Calculated properties

We ran a mean-field microkinetic model on optB88-vdW//rev-vdW-DF2 (worse than guessing on published processes) on thermal ALD of CoSi2 with Co(iPr-dad)2 precursor followed by SiH3CH3 co-reactant on CoSi2(110) (Co/Si termination) (doses: 10 Pa for 2 s then 100 Pa for 10 s, with 5 s purges, iPr-dad: 1,4-diisopropyl-1,4-diazabutadiene) (remark: this model missed its lab check; the model has no sink for the precursor's carbon, so any that stays limits growth; no growth of CoSi2, with solid SiC favoured; that may be false, as this functional puts deposition too far uphill) and found that its net Co GPC at 400 °C is 0.00 atoms/nm² and its net Si GPC at 400 °C is 0.00 atoms/nm².